{"formula": "KNaC2(010) slab", "sg": "Pnma", "case": "10.9 Å film", "xc": "r2SCAN meta-GGA", "E_vac − E_CBM [eV]": 0.73}
{"formula": "alpha-TeVO4", "sg": "P21/c", "case": "In on the vanadium site, 1 in 8", "xc": "HSE06 hybrid DFT", "unit-cell parameter a [Å]": 5.144, "length of lattice vector b [Å]": 5.036, "cell parameter along the c axis [Å]": 12.65, "average distance from the impurity site to the 6 nearest atoms [Å]": 2.147, "per-atom volume change ΔV/V0 [%]": 2.288}
{"formula": "HfAsP(100) slab", "sg": "P4/nmm", "case": "10.7 Å film", "xc": "r2SCAN meta-GGA", "γ_surf [J/m2]": 1.43}
{"formula": "BaAl2S4", "sg": "P4/nbm", "xc": "SevenNet-l3i5+D3(BJ) (machine-learned potential)", "cell volume per atom [Å3/atom]": 25.1}
{"formula": "CoAl5", "sg": "P3m1", "xc": "PBEsol+DMFT", "maximum long-time d-shell magnetic moment in the paramagnetic phase [Bohr magnetons]": 0.353, "largest instantaneous d-electron local moment [Bohr magnetons]": 1.373}
{"formula": "Sc4Ru2ZnGa", "sg": "R-3m", "xc": "PET-MAD-S 1.6 (machine-learned potential)", "elastic stiffness constant C44 [GPa]": 47.28, "νH": 0.295, "speed of sound (longitudinal, polycrystalline) [km s⁻¹]": 5.254, "speed of sound (shear waves, polycrystal) [km s⁻¹]": 2.833, "Debye temperature from elastic constants [K]": 364.0}
{"formula": "YFe2O4", "sg": "C2/m", "case": "neutral Y vacancy, 28-atom cell, from the pure elements", "xc": "r2SCAN+rVV10", "remark": "doubtful: it includes the strain energy of another functional's geometry", "E_form [eV]": 7.96}
{"formula": "HfZrCTe", "sg": "P63mc", "case": "neutral H interstitial, 32-atom cell", "xc": "MS-PBEl", "average DOS within approximately ±0.4 eV of the Fermi level [states/eV per atom]": 0.273}
{"formula": "ScAlGe(100) slab", "sg": "Cmcm", "case": "7.9 Å film", "xc": "mBEEF", "average DOS within approximately ±0.2 eV of the Fermi level [states/eV per atom]": 0.424}
{"formula": "VNi6Si", "sg": "P4/mmm", "xc": "PET-OMat-S (machine-learned potential)", "ΔEf [eV atom⁻¹]": -0.33}
{"formula": "SrSn2Te3", "sg": "Pmc21", "case": "Ge substituting for Sn (6-fold site), 1 in 8", "xc": "DFT (PBEsol)", "substitution energy E_sub [eV]": 0.44}
{"formula": "Cd7HgS7Se", "sg": "Cm", "xc": "r2SCAN+D3(BJ)-ATM", "theoretical largest energy gap near the Fermi level [eV]": 1.282, "theoretical HOMO-LUMO gap [eV]": 1.282}
{"formula": "TiNbV", "sg": "P4/nmm", "case": "(110) surface, 4.5 Å film", "xc": "DFT (PBEsol)", "γ_surf [J/m2]": 2.19}
{"formula": "InAlCl6", "case": "Se on the Cl site in a sheet, 1 in 24", "xc": "HISS", "remark": "doubtful", "valence band maximum below the vacuum level [eV]": 8.47}
{"formula": "Zr3Nb3Sn2Pb", "sg": "P-62m", "xc": "r2SCAN meta-GGA", "ΔEf [eV atom⁻¹]": -0.19}
{"formula": "Sc5CuSe2S6", "sg": "R3m", "xc": "r2SCAN meta-GGA", "cell volume per atom [Å3/atom]": 21.9}
{"formula": "LaCu2GeSi", "sg": "I4mm", "xc": "HISS", "average DOS within approximately ±0.4 eV of the Fermi level [states/eV per atom]": 0.214}
{"formula": "ScIrSn", "sg": "P-62m", "xc": "HSE06 hybrid DFT", "remark": "doubtful: it includes the strain energy of another functional's geometry", "ΔEf [eV atom⁻¹]": -0.95}
{"formula": "In4Ga2AsSb5", "sg": "P3m1", "case": "Sn substituting for In (site 2 of 4), 1 in 12", "xc": "HSE06 hybrid DFT", "theoretical HOMO-LUMO gap [eV]": 0.000}
{"formula": "BaY4In5", "sg": "P4/mmm", "case": "(110) surface, 10.7 Å film", "xc": "HSE06 hybrid DFT", "work function [eV]": 3.33}
{"formula": "PtCu6", "sg": "R-3m", "xc": "MEAM (force field)", "softest optical mode frequency at q = 0 (negative if unstable) [1/cm]": 119.8}
{"formula": "CaAu4Cd2", "sg": "I4/mmm", "case": "(100) surface, 3.5 Å film", "xc": "PET-MAD-S 1.6 (machine-learned potential)", "γ_surf [J/m2]": 1.06}
{"formula": "LiLaC2O6", "sg": "C2/c", "case": "neutral Li-on-La antisite defect, 40-atom cell", "xc": "DD-RSH-CAM", "theoretical largest energy gap near the Fermi level [eV]": 5.462, "M_tot per cell [Bohr magnetons]": 2, "largest on-site spin moment [Bohr magnetons]": 0.662}
{"formula": "Hf8CN7", "sg": "P2/m", "case": "neutral N vacancy (site 4 of 5), 32-atom cell", "xc": "DFT (PBEsol)", "average DOS within approximately ±0.4 eV of the Fermi level [states/eV per atom]": 0.254}